Calculated properties

dried non-crystalline SiO2 with strained, surface-exposed Si and free OH at an areal density of 1.4 nm⁻², O atom (bonded to H and C, and to Si of the surface) of intact adsorbed iPrOH, coverage 0.69 per nm² by r²SCAN on r²SCAN+rVV10 geometries (remark: one small patch, and a learned potential made the glass; the surface is metastable, as it has a lower form; at best metastable, as a reacted form is lower) => Q_Bader of O (ground state) -1.26 e, Q_Bader of O (final state, incl. core-hole charge) -0.84 e, Bader electrons gained by the adsorbate upon core-hole creation (overestimates the charge transfer) 0.14